Calculated properties

LaMgNi2Ge2(10-12) surface in P-3m1; PET-MAD, on structures that it relaxed and DFT didn't (remark: on (10−12), nearest to Ge and La); NH3 dissociation barrier starting from the gas-phase molecule, with energies and relaxed structures from a machine-learned interatomic potential: 0.20 eV; dissociation barrier of adsorbed NH3 (MLIP, on MLIP-relaxed structures): 1.15 eV; transition-state energy for NH3 dissociation (MLIP energies and geometries): 0.20 eV; E_ads(dissociated NH3, adjacent fragments, MLIP//MLIP): -0.60 eV
HfMoSi(210) surface in Pnma; PET-MAD, on structures that it relaxed and DFT didn't (remark: on (210), with the saddle 0.54 eV below the gas); NH3 dissociation barrier starting from the gas-phase molecule, with energies and relaxed structures from a machine-learned interatomic potential: 0.00 eV